Relaxed structures from a DFT study of a Ge vacancy near the interface of SiO2 on relaxed Si0.25Ge0.75(001)

They can include metastable forms and reference structures, such as a clean host or a free molecule. Learned potentials proposed many of the starting structures, and made any amorphous part.

A periodic cell (Ge139H8O144Si132), relaxed in HSE06:
423
Lattice="11.2212 11.2212 0 -11.2212 11.2212 0 0.0683 0.5976 30.4881" pbc="T T T"
H 2.699 19.742 0.051
O -0.544 5.351 0.183
O -0.607 16.837 0.195
O -0.066 0.348 0.36
O 5.328 9.267 0.429
O -7.568 11.149 0.436
O -0.072 11.527 0.368
Ge 1.684 7.358 0.521
O -5.792 9.303 0.459
O 3.573 11.122 0.466
Ge -4.462 12.392 0.478
Ge 6.654 12.391 0.525
Ge 1.66 18.782 0.634
Si -6.394 16.03 0.73
Si 4.775 16.07 0.734
Si -4.518 6.364 0.764
Si -1.114 10.355 0.838
Si 0.974 12.704 0.811
Si -4.535 17.616 0.751
Si 0.984 1.498 0.868
Si 10.098 10.434 0.883
Si -1.568 15.755 0.93
Si -1.577 4.373 0.981
Si -5.3 8.379 1.724
Si 5.823 8.36 1.706
Si 2.752 11.599 1.832
Si -8.377 11.656 1.8
Ge 2.903 5.74 1.888
Ge -5.445 14.168 1.901
Ge 5.633 14.162 1.924
Ge 2.897 17.079 1.903
Ge 0.119 8.62 1.965
Ge -2.84 11.405 2.045
Ge 8.316 11.407 2.078
Ge -0.152 14.274 2.108
Ge 0.14 20.082 2.187
Ge -0.22 2.84 2.346
Ge -2.88 5.731 2.345
Ge -2.881 17.037 2.34
Ge 4.26 7.241 3.277
Ge -6.903 7.293 3.282
Ge -4.127 9.813 3.328
Ge 6.98 9.799 3.288
Ge 1.585 10.017 3.317
Ge 4.141 12.848 3.338
Ge -6.95 12.869 3.29
Ge 1.449 15.66 3.345
Ge 1.458 4.331 3.359
Ge -1.332 7.254 3.434
Ge -9.508 10.306 3.544
Ge -1.492 12.835 3.518
Ge -1.363 18.575 3.461
Ge -4.159 15.445 3.582
Ge 7.017 15.38 3.565
Ge 9.651 12.525 3.84
Ge -5.59 11.312 4.675
Ge 5.56 11.321 4.683
Ge 0.052 11.366 4.74
Si -8.325 14.193 4.736
Ge 0.044 5.746 4.779
Ge -5.628 5.758 4.78
Ge 5.57 5.751 4.766
Si -2.714 8.598 4.834
Si 2.899 8.607 4.751
Si -8.249 8.664 4.775
Si 8.406 8.653 4.813
Si 2.813 14.259 4.768
Ge 0.031 17.062 4.783
Si 8.384 14.129 5.03
Si -2.754 14.183 4.991
Ge -9.699 12.489 5.774
Ge 9.78 10.293 5.922
Ge -4.109 7.133 6.144
Ge 1.468 7.204 6.123
Ge 7.035 7.181 6.144
Si 4.208 9.977 6.143
Ge 1.433 12.832 6.135
Ge 1.448 18.547 6.119
Si -1.346 4.318 6.18
Si 4.194 4.36 6.161
Si -6.89 9.949 6.174
Si -1.341 9.983 6.162
Ge -4.193 12.718 6.178
Ge 6.887 12.755 6.234
Si -1.346 15.636 6.195
Si 4.145 15.647 6.159
Ge 0.078 2.768 7.352
Si 0.007 20.015 7.39
Ge 2.823 5.746 7.546
Ge 5.597 8.593 7.532
Ge -8.331 11.343 7.491
Ge 2.836 11.385 7.544
Ge -5.6 14.201 7.534
Ge 2.795 17.063 7.549
Ge -2.723 5.719 7.576
Ge -5.517 8.567 7.551
Ge 0.033 8.588 7.559
Ge -2.73 11.351 7.572
Ge 8.375 11.397 7.592
Ge 0.033 14.232 7.566
Ge 5.512 14.243 7.574
Ge -2.748 17.029 7.558
Ge -1.381 1.582 8.942
Ge 1.432 4.239 8.878
Ge -9.784 9.978 8.923
Ge -1.364 18.564 8.869
Ge -6.987 7.215 8.965
Ge -1.381 7.18 8.995
Ge 4.202 7.186 8.967
Ge -4.125 9.949 8.995
Ge 7.013 9.948 8.988
Ge 1.453 9.972 8.995
Ge -7.005 12.812 8.966
Ge -1.37 12.816 8.983
Ge 4.167 12.823 9.018
Ge -4.147 15.58 8.971
Ge 1.442 15.619 8.987
Ge 7.045 15.558 8.98
Ge 0.011 5.669 10.325
Ge -0.013 17.048 10.322
Si -2.741 2.973 10.36
Si -8.378 8.604 10.354
Si -2.768 8.577 10.398
Si 2.85 8.579 10.386
Ge -5.572 11.379 10.366
Ge 0.03 11.387 10.405
Ge 5.622 11.397 10.39
Si -8.379 14.198 10.366
Si -2.744 14.208 10.372
Si 2.821 14.242 10.407
Ge -5.608 16.983 10.359
Ge 5.613 16.989 10.37
Si -2.784 19.835 10.36
Ge 0.025 22.603 10.367
Ge 1.451 7.11 11.71
Si -6.988 9.978 11.717
Si -1.401 9.963 11.726
Si 4.233 9.968 11.737
Si -7.011 15.587 11.732
Si -1.394 15.606 11.723
Ge -4.185 18.413 11.743
Ge 1.452 18.397 11.731
Si -1.409 21.199 11.708
Si -1.397 4.329 11.753
Ge -4.194 7.189 11.768
Ge -9.765 12.826 11.772
Ge -4.138 12.828 11.765
Ge 1.449 12.847 11.798
Ge 7.092 12.818 11.766
Si 4.215 15.602 11.754
Ge -2.79 5.728 13.131
Ge -0.032 8.521 13.052
Ge -8.312 11.389 13.132
Ge 2.908 11.391 13.135
Ge -5.571 14.278 13.137
Ge 5.664 14.282 13.138
Ge -2.796 16.958 13.126
Ge -0.042 19.781 13.066
Ge 0.019 3.009 13.2
Ge 2.831 5.707 13.186
Ge -5.646 8.592 13.172
Ge 5.589 8.585 13.169
Ge -2.734 11.367 13.16
Ge 8.492 11.366 13.168
Ge 0.009 14.27 13.19
Ge 2.826 16.952 13.186
Ge 1.401 9.942 14.386
Ge 1.396 21.182 14.403
Ge -1.384 7.099 14.538
Ge -1.385 18.325 14.534
Ge 4.133 7.199 14.613
Ge -4.134 9.932 14.562
Ge 7.096 9.918 14.564
Ge -6.882 12.832 14.562
Ge -1.384 12.836 14.603
Ge 4.351 12.829 14.556
Ge 9.845 12.822 14.623
Ge 4.128 18.43 14.622
Ge 1.447 4.344 14.712
Ge 1.45 15.579 14.708
Ge -4.223 15.684 14.659
Ge 7.006 15.68 14.664
Si -2.708 8.541 15.921
Si 2.656 8.603 15.911
Ge 0.098 11.349 15.903
Si -2.713 19.746 15.931
Si 2.65 19.829 15.921
Ge 0.094 22.568 15.934
Ge -5.459 11.379 15.986
Ge 5.769 11.371 15.979
Si -8.33 14.099 16.027
Si 2.897 14.102 16.012
Si -2.798 14.239 15.97
Si 8.432 14.242 15.978
Ge 0.011 5.824 16.122
Ge 5.565 5.931 16.122
Ge 0.012 17.048 16.117
Ge 5.569 17.151 16.117
Ge -7.449 10.386 17.017
Ge 3.776 10.383 17.008
Si -0.907 9.54 17.098
Si -9.172 12.093 17.108
Si 2.055 12.094 17.086
Si -0.911 20.742 17.099
Si 0.818 7.843 17.253
Si -4.007 12.789 17.346
Si 7.222 12.779 17.334
Si 0.818 19.059 17.261
Si -4.157 7.395 17.407
Si 7.061 7.382 17.43
Si -6.951 15.525 17.362
Si 4.273 15.521 17.355
Ge -1.312 4.209 17.479
Ge -1.31 15.422 17.459
H -0.29 14.376 17.932
H -0.291 3.167 17.961
O -2.818 12.164 18.323
O 8.423 12.155 18.3
O -3.455 6.292 18.361
O -4.733 8.551 18.437
O -3.479 17.471 18.367
O 3.311 5.085 18.484
O 6.508 8.527 18.484
H -7.252 10.031 18.488
H 3.97 10.029 18.48
Si -5.686 13.9 18.531
Si 5.542 13.89 18.518
O 3.306 16.293 18.476
O -1.309 10.006 18.63
O -1.337 21.185 18.63
O 1.854 12.052 18.743
O -9.364 12.043 18.767
O 1.002 7.711 18.903
O -6.865 12.829 18.936
O 4.358 12.828 18.936
O 1 18.921 18.912
Si -2.341 5.502 19.217
Si -2.34 16.696 19.206
Si -2.213 11.109 19.391
Si 9.009 11.098 19.376
O 0.919 5.227 19.649
O 0.893 16.425 19.603
Si -8.29 12.816 19.7
Si 2.928 12.809 19.69
Si 2.388 15.849 19.733
O 2.294 3.054 19.837
Si 2.408 4.633 19.75
O -1.27 6.585 19.79
O 2.299 14.27 19.849
O -1.284 17.799 19.768
Si -4.567 9.154 19.932
O -5.064 14.413 19.934
O 6.191 14.403 19.907
Si 0.331 6.699 19.974
Si 6.663 9.165 19.966
O -3.5 10.358 20.028
O 7.703 10.394 20.027
Si 0.316 17.895 19.963
O -3.096 4.829 20.49
O -6.005 9.698 20.473
O 5.212 9.687 20.491
O 9.972 11.823 20.48
O -1.284 11.855 20.512
O -3.067 16.004 20.485
O -4.091 7.99 20.968
O 7.173 8.054 21.043
Si -4.515 15.483 20.989
Si 6.686 15.488 20.974
O 5.558 16.643 21.047
O 3.028 5.12 21.146
O 3.187 12.205 21.148
O 2.967 16.377 21.131
O -5.597 16.68 21.077
O -8.019 12.23 21.164
O 3.975 7.516 21.287
O 3.972 18.752 21.269
O 0.68 7.134 21.484
O 0.658 18.288 21.486
Si 4.245 5.985 21.716
Si -6.787 9.01 21.723
Si 4.417 9.002 21.735
Si 4.203 17.214 21.698
Si 10.582 11.467 21.949
Si -0.664 11.496 21.98
O 3.119 9.838 22.185
O -8.067 9.857 22.201
O -1.144 9.978 22.206
O -10.25 11.483 22.174
O 0.95 11.492 22.176
O -1.11 21.171 22.201
Si -8.644 11.37 22.367
Si 2.555 11.355 22.355
O -4.368 14.718 22.389
O 6.839 14.715 22.369
Si -4.285 7.976 22.578
Si 6.947 8.062 22.65
O -5.662 8.798 22.896
O 5.523 8.812 22.93
O 9.922 12.456 23.036
O -4.348 6.467 23.136
Si 0.518 6.884 23.068
O -1.291 12.476 23.098
Si 0.469 18.052 23.068
O -4.261 17.771 23.199
O 4.23 5.821 23.322
O -3.048 8.632 23.321
O 4.173 17.065 23.305
O -0.202 5.475 23.387
O 8.112 8.83 23.421
O -0.189 16.62 23.424
Si -1.546 9.121 23.497
Si -1.544 20.365 23.517
O -0.442 7.992 23.713
O -0.584 19.104 23.66
O 1.939 6.962 23.815
O -8.112 11.902 23.8
O 3.097 11.876 23.788
O 1.877 18.209 23.837
Si -4.646 14.3 23.917
Si 6.566 14.268 23.889
O 5.204 13.428 24.042
O -6.002 13.45 24.078
O 7.728 13.244 24.328
O -1.333 3.441 24.392
Si -1.87 13.16 24.445
Si 9.334 13.171 24.355
O -3.469 13.306 24.379
Si 3.224 6.287 24.504
Si 3.179 17.528 24.497
Si -1.088 4.992 24.648
Si -4.064 5.914 24.635
O -1.238 14.616 24.585
Si -1.042 16.191 24.732
Si -4.029 17.162 24.683
O -2.466 5.817 24.809
O -1.599 9.994 24.815
O 6.545 15.637 24.774
O -4.691 15.682 24.778
O -1.387 21.223 24.837
Si -7.125 12.609 24.877
Si 4.086 12.594 24.854
O -2.44 16.987 24.876
O 2.826 5.002 25.381
O 3.951 7.377 25.442
O 2.806 16.228 25.362
O 3.918 18.606 25.443
O -4.706 6.985 25.677
O 6.549 7.006 25.735
O 9.768 12.411 25.714
O -8.006 13.659 25.723
O 3.21 13.659 25.68
O -1.504 12.335 25.789
O -6.46 11.566 25.939
O 4.745 11.567 25.934
O -0.273 5.183 26.02
Si -1.048 10.812 26.048
Si 10.27 10.919 26.047
O 0.57 10.733 26.138
O -0.2 16.492 26.073
O 0.66 22.117 26.196
Si 3.252 3.872 26.444
Si -6.031 7.585 26.424
Si 5.197 7.596 26.449
Si 3.228 15.086 26.41
O -5.99 9.149 26.855
O 5.198 9.161 26.88
O -6.524 15.402 27.09
O 4.653 15.405 27.097
Si -6.684 10.578 27.218
Si 4.487 10.589 27.214
O -1.653 10.136 27.39
O 9.621 10.319 27.405
O -8.284 10.431 27.422
O 2.88 10.457 27.374
Si 1.381 11.002 27.517
Si -0.496 5.06 27.605
Si -9.747 11.062 27.587
O 2.185 15.025 27.613
O 2.24 3.856 27.679
Si -0.439 16.379 27.659
O 5.014 6.711 27.79
O 1.238 12.575 27.826
O 5.036 17.925 27.772
O -1.999 5.526 27.998
O -9.774 12.617 27.975
O -1.946 16.881 27.999
O -0.247 3.531 28.114
O -0.268 14.836 28.172
Si -5.946 16.391 28.223
Si 5.239 16.384 28.234
O 0.565 6.072 28.301
O -4.376 16.018 28.338
Si 1.156 14.078 28.39
O 6.789 15.947 28.396
O 0.635 17.364 28.387
Si 1.214 2.905 28.461
O -6.118 11.16 28.64
O 5.015 11.179 28.649
O 0.629 10.155 28.679
O 0.671 21.46 28.723
Si -0.923 9.661 28.751
Si -0.89 20.998 28.751
O -0.859 19.402 28.921
O -0.896 8.077 29.041
Si -3.148 5.378 29.12
Si -3.124 16.705 29.084
Si 0.182 6.976 29.593
Si 0.207 18.368 29.597
H -3.676 13.522 29.729
O -6.658 16.191 29.658
O 4.498 16.238 29.663
O -3.669 6.787 29.776
H 7.431 13.513 29.767
O -3.69 18.09 29.754
O 1.564 14.042 29.945
O 1.491 2.972 30.045
O -1.718 10.376 29.954
O 9.537 10.392 30.007
O -2.553 4.421 30.308
Si -6.054 11.343 30.275
Si 5.081 11.327 30.287
O -2.527 15.755 30.272
H 2.751 8.95 30.419

A periodic cell (Ge139H8O144Si132, charge -1, net moment 1 μB), relaxed in HSE06:
423
Lattice="11.2212 11.2212 0 -11.2212 11.2212 0 0.0683 0.5976 30.4881" pbc="T T T"
O -0.539 5.334 0.179
O -0.617 16.805 0.154
O -0.08 0.326 0.35
O 5.327 9.251 0.425
O -7.56 11.165 0.374
O -0.066 11.521 0.369
Ge 1.684 7.349 0.535
O -5.796 9.296 0.455
O 3.585 11.121 0.467
Ge -4.47 12.391 0.489
Ge 6.683 12.367 0.537
Ge 1.675 18.712 0.568
Si -6.402 16.015 0.739
Si 4.795 16.051 0.744
Si -4.51 6.357 0.77
Si -1.112 10.353 0.841
Si 0.977 12.699 0.819
Si -4.536 17.596 0.751
Si 0.992 1.454 0.873
Si 10.107 10.386 0.863
Si -1.569 15.737 0.92
Si -1.565 4.354 0.991
Si 5.824 8.347 1.705
Si -5.304 8.373 1.723
Si -8.387 11.566 1.774
Si 2.762 11.599 1.833
Ge 2.898 5.727 1.903
Ge -5.493 14.14 1.925
Ge 5.665 14.147 1.932
Ge 2.913 17.059 1.894
Ge 0.117 8.617 1.973
Ge -2.842 11.402 2.046
Ge 8.347 11.379 2.088
Ge -0.151 14.269 2.114
Ge 0.166 19.991 2.093
Ge -0.201 2.814 2.349
Ge -2.868 5.723 2.346
Ge -2.884 17.01 2.337
Ge 4.262 7.235 3.279
Ge -6.897 7.279 3.285
Ge -4.141 9.817 3.329
Ge 6.987 9.786 3.284
Ge 1.589 10.018 3.318
Ge -7.025 12.841 3.298
Ge 4.155 12.845 3.34
Ge 1.455 15.657 3.344
Ge 1.461 4.316 3.381
Ge -1.335 7.254 3.444
Ge -9.562 10.23 3.443
Ge -1.358 18.56 3.427
Ge -1.497 12.834 3.522
Ge -4.18 15.43 3.579
Ge 7.051 15.363 3.579
Ge 9.696 12.49 3.863
Si -8.263 8.67 4.727
Ge -5.616 11.318 4.669
Ge 5.574 11.318 4.683
Ge 0.051 11.367 4.742
Si 2.855 2.949 4.795
Ge -5.612 5.745 4.77
Ge 0.042 5.745 4.787
Ge 5.573 5.753 4.777
Si -2.724 8.604 4.834
Si 2.903 8.608 4.754
Si 8.429 8.65 4.8
Si 2.821 14.257 4.767
Ge 0.031 17.062 4.776
Si 8.425 14.115 5.041
Si -2.765 14.182 4.991
Ge -9.862 12.551 5.82
Ge 9.803 10.312 5.891
Ge -4.131 7.153 6.147
Ge 1.47 7.206 6.127
Ge 7.052 7.187 6.133
Si 4.217 9.98 6.143
Ge 1.437 12.834 6.134
Ge 1.454 18.557 6.099
Si -1.343 4.336 6.213
Si 4.187 4.362 6.156
Si -6.947 9.98 6.158
Si -1.347 9.987 6.163
Ge -4.212 12.72 6.175
Ge 6.902 12.758 6.233
Si -1.349 15.637 6.188
Si 4.153 15.649 6.155
Ge 0.112 2.858 7.43
Si 0.022 20.033 7.375
Ge -5.554 8.6 7.532
Ge 5.618 8.605 7.529
Ge -8.374 11.42 7.464
Ge 2.843 11.389 7.543
Ge -5.608 14.209 7.539
Ge 2.795 17.072 7.536
Ge -2.737 5.745 7.575
Ge 2.83 5.757 7.556
Ge 0.032 8.595 7.558
Ge -2.741 11.358 7.567
Ge 8.408 11.414 7.584
Ge 0.033 14.236 7.561
Ge 5.522 14.247 7.57
Ge -2.742 17.035 7.557
Ge -1.371 1.62 8.948
Ge 1.43 4.304 8.937
Ge -9.773 10.008 8.908
Ge -1.354 18.58 8.855
Ge -6.995 7.23 8.958
Ge -1.386 7.197 9
Ge 4.213 7.203 8.963
Ge -4.144 9.961 8.988
Ge 1.454 9.98 8.993
Ge 7.035 9.968 8.979
Ge -7.017 12.818 8.968
Ge -1.375 12.822 8.978
Ge 4.173 12.831 9.015
Ge -4.147 15.587 8.966
Ge 1.444 15.627 8.978
Ge 7.046 15.571 8.982
Si -8.384 8.623 10.346
Ge -0.01 17.06 10.314
Si -2.742 2.987 10.369
Ge 0.012 5.718 10.36
Si -2.779 8.595 10.393
Si 2.857 8.593 10.385
Si 8.446 8.624 10.355
Ge -5.577 11.4 10.367
Ge 0.028 11.396 10.4
Ge 5.632 11.407 10.385
Si -8.371 14.223 10.376
Si -2.743 14.219 10.37
Si 2.822 14.251 10.401
Ge -5.604 16.994 10.358
Ge 5.607 17.002 10.363
Ge 0.026 22.618 10.361
Ge 1.453 7.147 11.731
Si -6.989 9.99 11.714
Si -1.407 9.977 11.724
Si 4.239 9.983 11.734
Si -7.005 15.603 11.741
Si -1.391 15.617 11.718
Ge -4.179 18.425 11.737
Ge 1.453 18.411 11.724
Si -1.404 21.214 11.705
Si -1.397 4.348 11.759
Ge -4.197 7.2 11.764
Ge -9.762 12.841 11.769
Ge -4.136 12.839 11.766
Ge 7.09 12.834 11.77
Ge 1.449 12.857 11.792
Si 4.213 15.614 11.75
Ge -2.794 5.742 13.133
Ge -0.033 8.55 13.063
Ge -8.313 11.402 13.129
Ge 2.909 11.403 13.133
Ge -5.565 14.292 13.141
Ge 5.659 14.295 13.139
Ge -2.794 16.968 13.123
Ge -0.041 19.792 13.062
Ge 0.021 3.022 13.199
Ge 2.834 5.725 13.19
Ge -5.648 8.602 13.169
Ge 5.593 8.595 13.166
Ge -2.733 11.381 13.162
Ge 8.493 11.377 13.165
Ge 0.01 14.28 13.187
Ge 2.824 16.964 13.182
Ge 1.4 9.965 14.395
Ge 1.397 21.192 14.401
Ge -1.385 7.114 14.538
Ge -1.383 18.335 14.531
Ge 4.137 7.213 14.617
Ge -4.134 9.94 14.559
Ge 7.098 9.928 14.561
Ge -6.88 12.842 14.56
Ge -1.381 12.848 14.605
Ge 4.347 12.842 14.556
Ge 9.846 12.833 14.62
Ge 4.128 18.44 14.621
Ge 1.449 4.356 14.711
Ge 1.45 15.588 14.706
Ge -4.218 15.695 14.66
Ge 7.004 15.692 14.665
Si -2.711 8.549 15.922
Si 2.656 8.616 15.914
Ge 0.097 11.366 15.914
Si -2.712 19.755 15.929
Si 2.65 19.838 15.919
Ge 0.094 22.577 15.932
Ge -5.459 11.386 15.983
Ge 5.768 11.38 15.973
Si -8.329 14.11 16.026
Si 2.895 14.112 16.015
Si -2.796 14.25 15.973
Si 8.431 14.25 15.976
Ge 0.011 5.836 16.119
Ge 5.569 5.941 16.123
Ge 0.012 17.057 16.115
Ge 5.567 17.16 16.119
Ge -7.449 10.395 17.015
Ge 3.778 10.395 17.01
Si -0.908 9.547 17.096
Si -9.171 12.103 17.104
Si 2.054 12.105 17.092
Si -0.91 20.749 17.096
Si 0.818 7.852 17.254
Si -4.004 12.793 17.342
Si 7.221 12.785 17.33
Si 0.819 19.067 17.258
Si -4.158 7.399 17.409
Si 7.064 7.389 17.429
Si -6.947 15.533 17.361
Si 4.274 15.528 17.356
Ge -1.313 4.218 17.474
Ge -1.308 15.432 17.461
H -0.287 14.388 17.938
H -0.292 3.178 17.96
O -2.818 12.167 18.324
O 8.417 12.158 18.3
O -3.456 6.299 18.369
O -4.735 8.553 18.443
O -3.473 17.485 18.374
O 3.318 5.088 18.491
O 6.507 8.534 18.484
H -7.254 10.041 18.487
H 3.975 10.044 18.483
Si -5.681 13.905 18.527
Si 5.544 13.896 18.515
O 3.312 16.296 18.486
O -1.314 10.003 18.631
O -1.338 21.188 18.63
O -9.364 12.053 18.764
O 1.858 12.054 18.751
O 1.002 7.717 18.906
O -6.862 12.837 18.938
O 4.36 12.837 18.942
O 1.002 18.927 18.911
Si -2.338 5.505 19.217
Si -2.337 16.704 19.209
Si -2.215 11.109 19.389
Si 9.007 11.101 19.373
O 0.921 5.23 19.644
O 0.898 16.43 19.607
Si -8.288 12.82 19.699
Si 2.931 12.813 19.696
Si 2.391 15.85 19.739
O 2.298 3.058 19.849
Si 2.41 4.637 19.752
O -1.268 6.588 19.796
O -1.279 17.803 19.778
Si -4.567 9.157 19.936
O 2.296 14.271 19.858
O -5.053 14.411 19.931
O 6.197 14.406 19.905
Si 0.333 6.701 19.973
Si 6.663 9.168 19.966
O -3.504 10.364 20.031
O 7.704 10.396 20.031
Si 0.322 17.901 19.962
O -3.089 4.829 20.493
O -6.006 9.696 20.48
O 5.213 9.69 20.494
O -1.28 11.847 20.511
O 9.97 11.827 20.476
O -3.067 16.013 20.489
O -4.087 7.996 20.975
O 7.17 8.052 21.042
Si -4.511 15.48 20.989
Si 6.692 15.486 20.974
O 2.972 16.371 21.14
O 5.565 16.641 21.052
O -5.603 16.668 21.083
O 3.021 5.13 21.15
O -8.02 12.223 21.16
O 3.191 12.208 21.154
O 3.987 7.516 21.301
O 3.973 18.746 21.274
O 0.684 7.128 21.486
O 0.67 18.296 21.484
Si 4.245 5.981 21.725
Si -6.789 9.005 21.727
Si 4.424 9.005 21.741
Si 4.209 17.209 21.703
Si 10.579 11.461 21.942
Si -0.661 11.481 21.975
O 3.122 9.838 22.187
O -8.07 9.851 22.201
O -1.129 9.959 22.198
O -10.253 11.475 22.168
O 0.953 11.49 22.178
O -1.114 21.162 22.183
Si -8.646 11.365 22.363
Si 2.559 11.355 22.359
O -4.358 14.709 22.387
O 6.844 14.707 22.368
Si -4.283 7.981 22.584
Si 6.947 8.058 22.649
O -5.666 8.792 22.902
O 5.533 8.825 22.934
O 9.921 12.445 23.033
O -4.333 6.469 23.137
Si 0.519 6.873 23.069
O -1.301 12.451 23.094
Si 0.479 18.048 23.064
O -4.283 17.766 23.196
O 4.223 5.812 23.33
O -3.056 8.654 23.329
O 4.186 17.056 23.31
O -0.19 5.46 23.39
O 8.127 8.804 23.419
O -0.192 16.618 23.405
Si -1.543 9.116 23.495
Si -1.534 20.358 23.506
O -0.459 7.967 23.71
O -0.56 19.109 23.662
O 1.936 6.964 23.823
O -8.118 11.899 23.796
O 3.102 11.872 23.792
O 1.887 18.19 23.835
Si -4.648 14.287 23.913
Si 6.572 14.261 23.888
O 5.212 13.418 24.043
O -6.014 13.452 24.067
O 7.735 13.239 24.33
O -1.324 3.431 24.388
Si -1.884 13.142 24.434
Si 9.342 13.162 24.356
O -3.486 13.274 24.376
Si 3.218 6.28 24.512
O -1.273 14.61 24.536
Si 3.186 17.511 24.501
Si -4.056 5.908 24.634
Si -1.079 4.98 24.651
Si -1.055 16.179 24.703
Si -4.034 17.154 24.678
O -2.458 5.806 24.806
O -1.573 9.994 24.81
O 6.549 15.631 24.77
O -4.682 15.668 24.776
O -1.381 21.235 24.812
Si -7.129 12.605 24.872
Si 4.096 12.584 24.859
O -2.442 16.993 24.851
O 2.815 4.996 25.387
O 3.951 7.369 25.448
O 2.81 16.208 25.36
O 3.922 18.586 25.45
O -4.699 6.976 25.676
O 6.547 6.992 25.736
O 9.782 12.406 25.713
O 3.223 13.647 25.689
O -8.009 13.653 25.72
O -1.5 12.334 25.783
O -6.458 11.56 25.926
O 4.756 11.553 25.934
O -0.269 5.172 26.025
Si -1.035 10.812 26.049
Si 10.283 10.909 26.037
O -0.217 16.448 26.049
O 0.583 10.739 26.139
O 0.674 22.1 26.184
Si 3.244 3.863 26.448
Si -6.024 7.574 26.427
Si 3.235 15.075 26.418
Si 5.199 7.585 26.456
O -5.985 9.141 26.839
O 5.209 9.15 26.882
O -6.53 15.398 27.088
O 4.658 15.402 27.1
Si -6.672 10.572 27.21
Si 4.498 10.579 27.22
O -1.64 10.129 27.386
O 9.631 10.293 27.382
O -8.272 10.431 27.422
O 2.891 10.439 27.37
Si 1.395 10.989 27.521
Si -0.491 5.052 27.612
Si -9.741 11.049 27.582
O 2.188 15.012 27.616
Si -0.458 16.336 27.635
O 2.237 3.839 27.685
O 5.014 6.7 27.795
O 1.264 12.559 27.84
O 5.05 17.918 27.776
O -1.994 5.518 28.001
O -9.785 12.604 27.963
O -1.962 16.841 27.98
O -0.248 3.522 28.118
O -0.273 14.796 28.149
Si -5.954 16.378 28.231
Si 5.251 16.375 28.241
O 0.57 6.068 28.302
O -4.387 15.995 28.34
O 0.623 17.32 28.343
Si 1.161 14.064 28.394
O 6.801 15.935 28.394
Si 1.21 2.888 28.47
O -6.083 11.147 28.62
O 0.64 10.138 28.675
O 5.023 11.173 28.65
Si -0.885 20.971 28.733
O 0.675 21.439 28.709
Si -0.915 9.651 28.753
O -0.846 19.374 28.889
O -0.893 8.068 29.044
Si -3.14 5.367 29.128
Si -3.13 16.679 29.082
Si 0.187 6.967 29.6
Si 0.214 18.325 29.558
H -3.689 13.538 29.745
O -6.669 16.18 29.662
O 4.514 16.224 29.668
O -3.692 18.066 29.749
O -3.663 6.776 29.778
H 7.444 13.493 29.771
O 1.556 14.047 29.95
O -1.709 10.375 29.95
O 9.529 10.373 29.975
O 1.487 2.945 30.05
O -2.546 4.409 30.313
Si -6.041 11.336 30.259
Si 5.094 11.319 30.294
O -2.53 15.728 30.265
H 2.746 8.943 30.425
H 2.774 20.281 30.477
